Simulation summary

LDA on r²SCAN+rVV10 geometries predicts that a slab model of the monoclinic HfO2 (-111) surface (P21/c, free-standing, 6 cation layers) (adsorbate-free, 2 Gd substituted for Hf and 1 O removed per 44 Å² cell, Gd at the film center) (remark: not checked against measurements) has a solution energy relative to bixbyite Gd2O3 and monoclinic HfO2 of 0.714 eV per Gd and a magnitude of the doping-induced change in the vacuum-level step of 0.51 eV.